Calculated properties

At the r²SCAN+rVV10 level, BaMnSn (space group P4/nmm, tetragonal) shows a magnetization M of 0.00 Bohr magnetons per atom.